Simulation summary

When interstitial Hf (charge -2; 1.1 Å into the amorphous SiO2 from the interface; nearest its centre are Hf at 0.0 Å, O at 1.9 Å and O at 2.0 Å) in a stack of monoclinic HfO<sub>2</sub>(001)/amorphous SiO<sub>2</sub> stack is calculated with PBEsol on HSE06 geometries (remark: atoms' shifts narrowly missed their lab check; one small model of the interface; includes a wider rearrangement of the stack; atoms move off their sites), the initial-state O 1s core-level shift (CLS) in binding energy due to the defect for a single atom at 3.7 Å from its centre (higher in value of 2 inequivalent sites there) is -0.55 eV, the defect-induced initial-state Si 2p core-level shift for one atom 3.7 Å from the defect center is -1.09 eV and the defect-induced initial-state O 1s core-level shift for one atom 3.8 Å from the defect center is 0.14 eV.
When a Si dangling bond (backed by three Si, a model of the Pb1 centre) with added F (charge 0; 0.2 Å into the Si from the interface; nearest its centre are F at 0.8 Å, Si at 0.8 Å and Si at 2.5 Å) in a stack of SiO<sub>2</sub>/Si(001) (model 3) is calculated with PBEsol on HSE06 geometries (remark: atoms' shifts narrowly missed their lab check; one small model of the interface), the defect-induced initial-state O 1s core-level shift for one atom 3.1 Å from the defect center is -0.12 eV, the defect-induced initial-state Si 2p core-level shift for one atom 3.5 Å from the defect center is -0.03 eV, the defect-induced initial-state O 1s core-level shift for one atom 3.5 Å from the defect center is 0.03 eV, the defect-induced initial-state O 1s core-level shift for one atom 3.7 Å from the defect center is -0.09 eV, the defect-induced initial-state Si 2p core-level shift for one atom 3.7 Å from the defect center is -0.03 eV and the defect-induced chemical shift of the oxygen 1s binding energy (initial state, one atom, lower-valued of 2 environments at 3.8 Å from the defect centre) is -0.02 eV.